Q: What does r2SCAN give for the (20-21) surface plane of lithium chloride (LiCl) [P63mc, hexagonal]?
A: The surface formation energy is 0.35 J/m².

Task: estimate the r2SCAN result for Pt5Si3 [Fmmm].
Answer: majority-minus-minority spin polarisation of the current 0.00 %, lowest plasma frequency ω_p along any direction 5.38 eV, free-carrier plasma frequency along the direction where it is highest 6.81 eV, ρλ figure of merit 14.0 10⁻¹⁶ Ω m², best-axis ρλ product 9.8 10⁻¹⁶ Ω m² and product of bulk resistivity and mean free path along the least favourable axis 18.5 10⁻¹⁶ Ω m²